DFT results

SiO2/GaN (polar faces), Ga dangling bond (backed by three N) with Si in place of the Ga (charge +1; spin moment 1 μB; 0.9 Å into the GaN from the interface at the Ga face (0001) of GaN; nearest its centre are Si at 0.0 Å, N at 1.8 Å and N at 1.8 Å) in a stack / PBEsol on HSE06 geometries (remark: atoms' shifts narrowly missed their lab check; one small model of the interface) / defect-induced N 1s BE shift without final-state effects (mean of 2 atoms 1.8 Å from the defect center, lower signed value of the 2 site types there): 0.94 eV / defect-induced ΔE_B(N 1s) (initial state, one atom 1.8 Å from the defect center, higher of 2 distinct values there): 1.06 eV / mean defect-induced initial-state ΔE_B(Ga 2p) over 4 atoms 3.1 Å from the defect's centre (3rd highest of 3 groups there): 0.59 eV / ground-state (initial-state) Ga 2p binding-energy shift due to the defect, averaged over 2 atoms 3.1 Å from the defect's centre, 2nd highest in value of the 3 sorts at that distance: 0.66 eV / defect-induced Ga 2p core-level binding energy shift (initial-state approximation, single atom at 3.1 Å from the defect centre, highest-valued of 3 groups there): 0.75 eV / change in initial-state N 1s binding energy caused by the defect at one atom 3.2 Å from its centre: 0.45 eV
Al2O3 on Al0.25Ga0.75N(0001), N dangling bond (backed by three Ga) (charge 0; spin moment 1 μB; 1.2 Å into the Al0.25Ga0.75N from the interface at the N face (000-1) of Al0.25Ga0.75N; nearest its centre are N at 0.0 Å, Ga at 1.9 Å and Ga at 1.9 Å) in a stack / PBEsol on HSE06 geometries (remark: atoms' shifts narrowly missed their lab check; one small model of the interface; the glass has partly ordered) / change in initial-state N 1s binding energy caused by the defect at one atom 0.0 Å from its centre: 0.32 eV / defect-induced Ga 2p XPS binding energy shift in the initial-state approximation, averaged over 2 atoms located 1.9 Å from the center of the defect: -0.04 eV / change in initial-state Ga 2p binding energy caused by the defect at one atom 2.0 Å from its centre: -0.03 eV / change in initial-state Ga 2p binding energy caused by the defect at one atom 2.9 Å from its centre: 0.01 eV / defect-induced N 1s XPS binding energy shift in the initial-state approximation, averaged over 3 atoms located 3.0 Å from the center of the defect: 0.06 eV / defect-induced N 1s XPS binding energy shift in the initial-state approximation, averaged over 5 atoms located 3.2 Å from the center of the defect: -0.01 eV
Si3N4 on the polar faces of GaN, N dangling bond (backed by three Ga) (charge 0; spin moment 1 μB; 1.0 Å into the GaN from the interface at the N face (000-1) of GaN; nearest its centre are N at 0.0 Å, Ga at 1.9 Å and Ga at 1.9 Å) in a stack / PBEsol on HSE06 geometries (remark: atoms' shifts narrowly missed their lab check; one small model of the interface) / defect-induced ΔE_B(N 1s) (initial state, one atom 3.1 Å from the defect center, higher of 2 distinct values there): 0.20 eV / defect-induced N 1s BE shift without final-state effects (mean of 4 atoms 3.2 Å from the defect center, lower signed value of the 2 site types there): -0.05 eV / defect-induced ΔE_B(N 1s) (initial state, one atom 3.2 Å from the defect center, higher of 2 distinct values there): 0.06 eV / change in initial-state N 1s binding energy caused by the defect at one atom 3.3 Å from its centre: -0.05 eV
a-SiO2 between two TaN(001) contacts (4.0 extra O/nm²), N vacancy (4.4 Å into the electrode from the electrode's outer plane; nearest its centre are Ta at 1.9 Å, Ta at 1.9 Å and Ta at 2.0 Å) in a stack / PBEsol on r²SCAN geometries (remark: atoms' shifts narrowly missed their lab check; one small model of the interface) / defect-induced ΔE_B(N 1s) (initial state, one atom 3.3 Å from the defect center, lower of 2 distinct values there): -0.05 eV / defect-induced initial-state N 1s binding-energy shift averaged over 2 atoms 3.3 Å from the defect center (higher-valued of 2 site types at that distance): 0.08 eV